{"compound": "diamond (carbon)", "system": "Si–vacancy pair (Si_C–V_C), charge -1, spin 1/2, about C2h symmetry, nucleus: C with 3 C at 1.51 to 1.54 Å and 1 Si at 1.98 Å, with the most spin, mean of 4 alike", "method": "HSE06", "principal ¹³C hyperfine coupling constant of smallest magnitude [MHz]": 51.6, "intermediate-magnitude principal value of the ¹³C hyperfine tensor [MHz]": 52.3, "largest-magnitude principal component of the carbon-13 HFC tensor [MHz]": 110, "core contribution to A_iso(¹³C) [MHz]": -21.6}